Computed values

crystal	system	method	remark	ε(+1/-1) − E_VBM, Si [eV]	depth of the (+1/-1) transition level below the Si conduction band edge [eV]	Et − Ev (+1/-1), a-SiO2 [eV]	depth of the (+1/-1) defect level below the conduction band edge of amorphous SiO2 [eV]
extra copper atom in an interstitial position near the (001) Si/SiO2 boundary (atomistic model 2)	2.7 Å into the Si from interface 1, bonded to 1 O + 6 Si at charge +1, bonded to 1 O + 1 Si at charge -1	HSE06	one site in one model; includes a wider rearrangement of the stack; its depth differs with its charge	0.96	0.17	4.71	2.76